First-principles data

Within PET-OMAD-S (machine-learned potential), CMo2Si2Sr (P4/mmm, tetragonal) (under +3.6% shear between [100] and [001]) is found to have an energy difference ΔE with respect to the unstrained lattice of 5.581 meV atom⁻¹ and a shear stress σ_s of 3.027 GPa.
CuCNS (P63mc) (+5.4% shear strain between [0001] and [1-100]) was studied in PET-OMAD-S (machine-learned potential), where its energy difference ΔE with respect to the unstrained lattice equals 1.265 meV atom⁻¹ and its shear stress σ_s equals 0.451 GPa.
Within DFT (r2SCAN), HfPtRuSb2Ti (Cc, monoclinic) (ε_[010] = +2.4%, uniaxial) is found to have an energy difference ΔE with respect to the unstrained lattice of 6.306 meV atom⁻¹ and a tension-positive uniaxial stress of 4.201 GPa.
Within CHGNet 0.3.0 (machine-learned potential), Ti5Ru intermetallic (Cmmm, orthorhombic) (ε_[100] = +1%, uniaxial) (remark: doubtful: it relaxed to a cell whose proportions differ from the given one's by over 8%) is found to have an energy difference ΔE with respect to the unstrained lattice of 0.304 meV atom⁻¹ and a tension-positive uniaxial stress of 0.598 GPa.
Within MACE-MPA-0 (machine-learned potential), Ba2IrO4 (barium iridium oxide) (I4/mmm, tetragonal) (ε_[110] = -1%, uniaxial) is found to have an energy difference ΔE with respect to the unstrained lattice of 0.647 meV atom⁻¹ and a tension-positive uniaxial stress of -1.307 GPa.
Within DFT (LDA), SnGe3Si6 (R3m) (+1.2% biaxial strain in the (0001) plane) is found to have an energy difference ΔE with respect to the unstrained lattice of 3.345 meV atom⁻¹ and an average of the two in-plane principal stresses (tension taken as positive) of 2.040 GPa.
Within DFT-PBEsol, AsGaInN (R3m, rhombohedral) (-1% biaxial strain parallel to (0001)) is found to have an energy difference ΔE with respect to the unstrained lattice of 1.899 meV atom⁻¹ and an average of the two in-plane principal stresses (tension taken as positive) of -1.488 GPa.
Within DFT-PBEsol, open-framework Si (Si24) (ε_[010] = -0.8%, uniaxial) is found to have an energy difference ΔE with respect to the unstrained lattice of 0.781 meV atom⁻¹ and a tension-positive uniaxial stress of -1.420 GPa.
ordered Mo0.25W0.75 (Immm, orthorhombic) (+2% equibiaxial strain in (010), other strain components zero) was studied in PET-OMat-S (machine-learned potential), where its energy difference ΔE with respect to the unstrained lattice equals 24.54 meV atom⁻¹ and its average of the two in-plane principal stresses (tension taken as positive) equals 11.71 GPa.
Within DFT-PBEsol, Li2TaBiO6 (lithium tantalum bismuth oxide) (R3, rhombohedral) (+1.5% biaxial strain parallel to (0001)) is found to have an energy difference ΔE with respect to the unstrained lattice of 3.174 meV atom⁻¹ and an average of the two in-plane principal stresses (tension taken as positive) of 3.020 GPa.
Within DFT-PBEsol, La2Zn2AsSbO2 (P4mm) (+0.8% biaxial strain in the (001) plane) is found to have an energy difference ΔE with respect to the unstrained lattice of 1.167 meV atom⁻¹ and an average of the two in-plane principal stresses (tension taken as positive) of 1.174 GPa.
Within DFT-PBEsol, ordered Sn0.25Si0.75 (P-3m1, trigonal) (ε_[0001] = +1.5%, uniaxial) is found to have an energy difference ΔE with respect to the unstrained lattice of 2.445 meV atom⁻¹ and a tension-positive uniaxial stress of 2.286 GPa.
BiLiOSe (P4/nmm, tetragonal) (-0.75% biaxial strain parallel to (001)) was studied in r²SCAN+D3(BJ), where its energy difference ΔE with respect to the unstrained lattice equals 1.051 meV atom⁻¹ and its average of the two in-plane principal stresses (tension taken as positive) equals -1.274 GPa.
Within DFT (r2SCAN), Al3AsNP (P3m1, trigonal) (+1% equibiaxial strain in (11-20), other strain components zero) is found to have an energy difference ΔE with respect to the unstrained lattice of 2.509 meV atom⁻¹ and an average of the two in-plane principal stresses (tension taken as positive) of 2.288 GPa.
Within hybrid DFT (HSE06), Al2In4PSb5 (P3m1, trigonal) (+3% equibiaxial strain in (0001), other strain components zero) is found to have an energy difference ΔE with respect to the unstrained lattice of 19.85 meV atom⁻¹ and an average of the two in-plane principal stresses (tension taken as positive) of 3.147 GPa.
Within DFT-PBEsol, Pb5SnS5Se (P3m1) (+2.4% biaxial strain in the (0001) plane) is found to have an energy difference ΔE with respect to the unstrained lattice of 7.150 meV atom⁻¹ and an average of the two in-plane principal stresses (tension taken as positive) of 1.822 GPa.